Calculated properties

1. Mg2ZnBeSe4 [I-4]: r2SCANh net magnetic moment μ 0.00 μB per atom
2. VMoNF5 [Pc]: r2SCAN+rVV10 net magnetic moment μ 0.38 μB per atom